Computed values

Formula, Space group, Case, Functional, Remark, Result
(010) monoclinic ZrCoSi surface, P21/m, slab thickness = 3.8 Å, r²SCAN, -, surface energy 2.36 J/m²
PtAu3, -, "(110)-oriented film, ~8 Å thick ({100} of the parent cubic lattice), outermost Au replaced by Fe", r²SCAN, -, net magnetic moment 1.34 μB per atom
AuCu5, Cmmm, "(100) surface, 5.5 Å film", HSE, -, work function 4.49 eV
(010) orthorhombic NbVMo3 surface, Cmcm, slab thickness = 15.6 Å, r²SCAN, -, surface energy 3.17 J/m²
TiRh8, I4/mmm, "(110) surface, 17.1 Å film", GGA-PBEsol, -, work function 4.98 eV
monoclinic CrMnSe4, P2/m, "2D sheet, number of layers: 1", r2SCAN+rVV10, -, calculated band gap 0.00 eV
cubic NiHg4, Im-3m, "neutral Ni vacancy (V(Ni)), cell size N_atoms = 25", r2SCAN+SOC, -, density of states within about 0.4 eV of the Fermi level 0.363 states/eV per atom
stannite Cu2ZnSiSe4, -, "Zn-site In (In(Zn)), 1-in-4 replacement", r2SCAN+D3(BJ), doubtful, net spin moment of the cell 0.173 μB; largest spin moment on one atom 0.043 μB
monoclinic MgZn5SSe5, Cm, "neutral Se vacancy (V(Se)) (site 1 of 5), cell size N_atoms = 36", r²SCAN, -, mean outward shift of the defect site's first shell of neighbours -0.374 Å; largest shift of a host atom 0.643 Å
monoclinic RuSi7Ge8, Cm, near pair, GGA-PBEsol, doubtful, interaction energy of the pair (negative for attraction) 0.257 eV
(010) orthorhombic Pd3Ge surface, Pnma, slab thickness = 11.6 Å, vdW-DF-cx, -, density of states within about 0.2 eV of the Fermi level 0.479 states/eV per atom
spinel Ni2GeO4, -, "Ni-site Be (Be(Ni)), 1-in-8 replacement", r2SCAN+rVV10, -, net spin moment of the cell 14 μB; largest spin moment on one atom 1.672 μB
(0001) hexagonal Pt3In surface, P63/mmc, slab thickness = 9.2 Å, WC, -, work function 5.26 eV
Ag8Al3, C2/m, "neutral Ag vacancy (site 2 of 4), 33-atom cell", GGA-PBEsol, -, density of states within about 0.4 eV of the Fermi level 0.277 states/eV per atom
(010) orthorhombic Al5NP3As surface, Imm2, slab thickness = 3.8 Å, GGA-PBEsol, -, electron affinity 4.06 eV
Ba4Zn4N, I4/mmm, "neutral N vacancy, 36-atom cell", r²SCAN, -, density of states within about 0.4 eV of the Fermi level 0.730 states/eV per atom
tetragonal Mg5Zn, P4/mmm, -, HSE, -, density of states within about 0.2 eV of the Fermi level 0.393 states/eV per atom
rhombohedral Mg25Sn2Te27, R3m, distant pair, PBEsol0, doubtful: it includes the strain energy of another functional's geometry, interaction energy of the pair (negative for attraction) -0.051 eV
La3Cu4P4, Immm, "neutral C interstitial, 33-atom cell, from the pure elements", SevenNet-0 (machine-learned potential), -, formation energy 2.70 eV
(010) monoclinic Ni7Al3 surface, C2/m, slab thickness = 7.3 Å, HSE, -, density of states within about 0.2 eV of the Fermi level 0.356 states/eV per atom
CaMgIn, P31m, "neutral In vacancy (next to 3 Ca and 6 Mg), 27-atom cell", LDA, -, density of states within about 0.4 eV of the Fermi level 0.586 states/eV per atom
CsTe2O6, Fd-3m, "neutral Cs interstitial, 36-atom cell", HSE, -, density of states within about 0.4 eV of the Fermi level 0.086 states/eV per atom
hexagonal LaPt2Zn3, P6/mmm, "Zn-site Ag (Ag(Zn)), 1-in-18 replacement", SevenNet-0 (machine-learned potential), -, substitution energy 0.47 eV
orthorhombic Ti3Zn2Ga, Cmmm, -, MACE-MPA-0 (machine-learned potential), -, bulk modulus 122 GPa
FeSi-type RuSi, -, "Ru-site W (W(Ru)), 1-in-16 replacement", mBEEF, doubtful, net spin moment of the cell 0.480 μB; largest spin moment on one atom 0.135 μB
TiRuRhZn, -, "(110) film, about 9 Å thick, with Co for the outermost Rh", HISS+SOC, -, calculated band gap 0.00 eV
Ti2Ga5, P4/mbm, "(100) surface, 9.0 Å film", GGA-PBEsol, -, surface energy 1.69 J/m²
tetragonal Ba2IrO4, I4/mmm, "Ba-site Cs (Cs(Ba)), with 25% cesium", r2SCAN+D3(BJ)-ATM, -, density of states within about 0.4 eV of the Fermi level 0.556 states/eV per atom
Ba2ZnSn, P21/m, "Al substituting for Sn, 1 in 8", vdW-DF-cx, doubtful: it includes the strain energy of another functional's geometry, substitution energy 1.48 eV
Co3PtNi2, -, "(100)-oriented film, thickness ≈ 11 Å, indices referred to the ordered cell, Fe substituted for the outermost Ni", HISS, "doubtful: the cells may be in different spin or electronic states, so their differences needn't come from the stated change", density of states within about 0.2 eV of the Fermi level 0.216 states/eV per atom; spin polarisation near the Fermi level -5.37 %; largest spin moment on one atom 3.369 μB
L21 NbRu2Al, -, "Nb-site Li (Li(Nb)), with 12.5% lithium", r2SCAN+SOC, -, density of states within about 0.4 eV of the Fermi level 0.412 states/eV per atom
tetragonal Cu5ZnO8, I-4m2, "Cu-site Li (Li(Cu)) (4-fold site), 1-in-10 replacement", GGA-PBEsol, -, substitution energy -1.79 eV